compound	space group	system	functional	result
orthorhombic intermetallic MoRuAl4	Cmmm	(010)-oriented surface, t_film = 12.7 Å	DFT (PBEsol)	density of states within about 0.2 eV of the Fermi energy 0.619 states/eV per atom
trigonal PbSn2Se2Te	P3m1	(11-20)-oriented surface, t_film = 8.6 Å	hybrid DFT (HSE06)	average distance from each atom to its closest neighbor 2.820 Å; geometric slab thickness excluding atomic radii 6.779 Å; minimum nearest-neighbour distance 2.732 Å
monoclinic intermetallic Ag4In5	C2/m	-	DFT (r2SCAN)	density of states within about 0.4 eV of the Fermi energy 0.311 states/eV per atom
Y2CoAl4Ge2	I4/mmm	-	N12	formation energy -0.7 eV/atom